Co2FeMn (P4/mmm, tetragonal) by DFT (r2SCAN) → density 8.27 g/cc, energy above the convex hull of competing phases 15 meV atom⁻¹, cohesive energy Ec 4.54 eV/atom, density of states at the Fermi level 0.32 per eV per atom
PdThS2 (P3m1) by HSE06, on rev-vdW-DF2's cells → HSE06 band gap change under 1% in-plane tensile strain 13.7 meV
rock-salt YS (Fm-3m) by DFT (r2SCAN) → E_f -2.27 eV/atom
VCs2F5 (P4/mmm, tetragonal) by r2SCAN+U → average volume per atom 21.8 Å^3/atom
MgCu2SiSeS3 (Cm, monoclinic) by DFT (r2SCAN) → average volume per atom 19.3 Å^3/atom
MgB2O4 (C2/c) by G0W0 with the Bethe-Salpeter equation (from r2SCAN) (remark: estimated for the indirect exciton, with the direct one at 9.85 eV) → theoretical G0W0+BSE optical gap 9.59 eV
rhombohedral FeBiO3 (R3c, rhombohedral) by DFT (r2SCAN) → mean altermagnetic spin-splitting energy ⟨ΔE⟩ 0.043 eV, energy by which the lowest altermagnetic ordering is favored over its best non-AM competitor 74.5 meV per magnetic atom
ordered Hf0.875Ti0.125O2 (P1, triclinic) by DFT (r2SCAN) → B0 159 GPa, shear elastic modulus 102 GPa, Young's modulus E 252 GPa
Ni9Na5O16 (P2/m, monoclinic) by r2SCAN+DMFT at 600 K, paramagnetic → highest DMFT-calculated instantaneous local moment along the quantization axis 1.91 μ_B, largest persistent on-site moment along one axis in the paramagnetic DMFT solution 1.87 μ_B
C2H6S2 (P21/c, monoclinic) by evGW0 from r2SCAN → smallest direct gap from eigenvalue self-consistent GW0 6.87 eV
CsS3Br2 (P-1, triclinic) by r2SCAN+rVV10 → density 3.28 g/cc, energy above the convex hull of competing phases 68 meV atom⁻¹, cohesive energy Ec 2.81 eV/atom
Mn3Ga2Al2 (Cmmm) by DFT (r2SCAN) → net spin moment 0.47 μB per atom
Sr2OCN2 (Ibam, orthorhombic) by hybrid DFT (HSE06) → theoretical smallest direct gap 4.57 eV
(100) InKTe2 surface (I4/mcm, tetragonal) by r2SCAN+rVV10 → surface energy γ 0.31 J/m²
Al4Ba (I4/mmm, tetragonal) by DFT (r2SCAN) → average volume per atom 23.6 Å^3/atom
LaAsSe3 (Pna21, orthorhombic) by DFT (r2SCAN) → shear elastic modulus 18 GPa, Young's modulus E 47 GPa